When an In atom (bonded to 5 O; 3.42 Å from the defect) at an O vacancy (charge +2; the missing O was bonded to 1 In and 2 Ga; nearest metals Ga at 1.7 Å, In at 2.4 Å, Ga at 2.9 Å, Ga at 3.0 Å and In at 3.4 Å) in In-Ga-Zn oxide (amorphous, 3:2:1 metal atomic ratio) is calculated with r²SCAN (remark: such values missed their lab check, which had only other elements; a learned potential made the glass; includes a lasting rearrangement of the glass), the ¹¹⁵In C_Q is -75 MHz and the ηQ is 0.73.

We ran HSE06 on r2SCAN geometries on an In atom (bonded to 5 O; 3.97 Å from the defect) at an O vacancy holding one H (charge -1; as H on metal; the missing O was bonded to 1 In, 1 Ga and 2 Zn; nearest metals Ga at 1.7 Å, Zn at 1.9 Å, Zn at 1.9 Å, In at 2.6 Å and Ga at 3.2 Å) in amorphous In-Ga-Zn oxide (In:Ga:Zn = 4:2:3) (remark: such values missed their lab check, which had only other elements; a learned potential made the glass; metals trap two of the electrons, and in HSE06 such forms are almost never as stable as charge +1; the sign means little, as η is near 1) and found that its ¹¹⁵In C_Q is -173 MHz.

When an In atom (bonded to 5 O; 3.94 Å from the defect) at an O vacancy holding one H (charge +1; as H on metal; the missing O was bonded to 3 In and 1 Zn; nearest metals In at 2.2 Å, In at 2.3 Å, Zn at 2.7 Å, In at 2.7 Å and Zn at 3.6 Å) in In-Ga-Zn oxide (amorphous, 10:1:1 metal atomic ratio) is calculated with LAK on r2SCAN geometries (remark: such values missed their lab check, which had only other elements; a learned potential made the glass), the ¹¹⁵In C_Q is 178 MHz.

When an In atom (bonded to 5 O; 2.40 Å from the defect) at interstitial H (charge -1; as a hydroxyl; nearest metals In at 2.4 Å, In at 2.6 Å, Zn at 2.6 Å, Zn at 2.8 Å and Ga at 2.9 Å) in InGaZnO4 quenched into the amorphous state at 270 K ps⁻¹ is calculated with LAK on r2SCAN geometries (remark: such values missed their lab check, which had only other elements; a learned potential made the glass; it may ionize in a larger cell; metals trap two of the electrons, and in HSE06 such forms are almost never as stable as charge +1; includes a lasting rearrangement of the glass), the ¹¹⁵In C_Q is -188 MHz.

When an In atom (bonded to 5 O; to 6 O without the defect; 2.33 Å from the defect) at an O vacancy (charge +2; the missing O was bonded to 3 In and 1 Ga; nearest metals In at 2.2 Å, Ga at 2.2 Å, In at 2.3 Å, In at 2.5 Å and In at 3.3 Å) in amorphous indium gallium oxide with an atomic In:Ga ratio of 3:1 is calculated with r²SCAN (remark: such values missed their lab check, which had only other elements; a learned potential made the glass; the structure isn't a minimum in HSE06; the sign means little, as η is near 1), the ¹¹⁵In C_Q is -177 MHz and the ηQ is 0.97.

We ran r²SCAN on an In atom (bonded to 5 O; 3.23 Å from the defect) at an O vacancy with one H 2.3 Å away (charge -1; as H on metal; the missing O was bonded to 1 In and 2 Ga; the metals nearest to the vacant site are Ga at 1.7 Å, In at 1.7 Å, Ga at 2.2 Å, Zn at 3.2 Å and In at 3.2 Å) in In-Ga-Zn oxide (amorphous, 2:1:1 metal atomic ratio) (remark: such values missed their lab check, which had only other elements; a learned potential made the glass; it may ionize in a larger cell; metals trap two of the electrons, and in HSE06 such forms are almost never as stable as charge +1) and found that its ¹¹⁵In C_Q is 192 MHz and its ηQ is 0.71.

We ran LAK on r2SCAN geometries on an In atom (neighbours O at 2.00, 2.03, 2.04 and 2.16 Å; nearest metal Ga at 3.07 Å; 2.23 Å from the defect) at an O vacancy (charge +2; the missing O was bonded to 4 In; nearest metals In at 2.2 Å, In at 2.5 Å, In at 2.6 Å, In at 2.7 Å and In at 3.1 Å) in In-Ga-Zn oxide (amorphous, 3:1:1 metal atomic ratio) (remark: such values missed their lab check, which had only other elements; a learned potential made the glass) and found that its ¹¹⁵In C_Q is 420 MHz and its ηQ is 0.81.

We ran HSE06 on r2SCAN geometries on an In atom (with a share of the trapped electrons; neighbours O at 2.14, 2.23 and 2.24 Å; nearest metal In at 2.93 Å; 2.0 Å from the defect) at an O vacancy with one H 3.7 Å away (charge -1; as H on metal; the missing O was bonded to 1 In and 2 Ga; the metals nearest to the vacant site are In at 1.5 Å, In at 2.0 Å, In at 2.4 Å, In at 3.3 Å and Ga at 3.3 Å) in amorphous indium gallium oxide with an atomic In:Ga ratio of 1:1 (remark: such values missed their lab check, which had only other elements; a learned potential made the glass; it may ionize in a larger cell; metals trap two of the electrons, and in HSE06 such forms are almost never as stable as charge +1) and found that its ¹¹⁵In C_Q is -275 MHz and its ηQ is 0.23.

When an In atom (bonded to 6 O at 2.13 to 2.25 Å) in amorphous indium zinc oxide with an atomic In:Zn ratio of 2:1 (non-defective cell, melt-quench realization 8) is calculated with HSE06 on r2SCAN geometries (remark: such values missed their lab check, which had only other elements; a learned potential made the glass; the sign means little, as η is near 1), the ¹¹⁵In C_Q is 164 MHz.

When an In atom (bonded to 6 O; 3.37 Å from the defect) at an O vacancy holding one H (charge -1; as H on metal; the missing O was bonded to 1 In, 1 Ga and 2 Zn; nearest metals Zn at 1.9 Å, Zn at 2.0 Å, Ga at 2.2 Å, In at 2.2 Å and Ga at 3.4 Å) in In-Ga-Zn oxide (amorphous, 1:4:1 metal atomic ratio) is calculated with r²SCAN (remark: such values missed their lab check, which had only other elements; a learned potential made the glass; metals trap two of the electrons, and in HSE06 such forms are almost never as stable as charge +1; includes a lasting rearrangement of the glass; the sign means little, as η is near 1), the ¹¹⁵In C_Q is -243 MHz and the ηQ is 0.98.

When an In atom (neighbours O at 2.05, 2.06, 2.19 and 2.48 Å; H at 1.82 Å; nearest metal In at 3.14 Å; 1.82 Å from the defect) at an O vacancy holding two H (charge +2; as one H on metal and a hydroxyl; the missing O was bonded to 4 In; nearest metals In at 2.0 Å, In at 2.3 Å, In at 2.4 Å, In at 2.9 Å and In at 4.0 Å) in amorphous In2O3 is calculated with LAK on r2SCAN geometries (remark: such values missed their lab check, which had only other elements; a learned potential made the glass), the ¹¹⁵In C_Q is -280 MHz and the ηQ is 0.49.

We ran HSE06 on r2SCAN geometries on an In atom (neighbours O at 2.06, 2.19, 2.21 and 2.39 Å; H at 1.77 Å; nearest metal Zn at 3.18 Å; 1.72 Å from the defect) at an O vacancy holding one H (charge +1; as H on metal; the missing O was bonded to 1 In, 1 Ga and 1 Zn; nearest metals In at 1.7 Å, Zn at 2.1 Å, Ga at 2.4 Å, In at 3.2 Å and In at 3.4 Å) in In-Ga-Zn oxide (amorphous, 2:3:1 metal atomic ratio) (remark: such values missed their lab check, which had only other elements; a learned potential made the glass; includes a lasting rearrangement of the glass) and found that its ¹¹⁵In C_Q is -387 MHz and its ηQ is 0.49.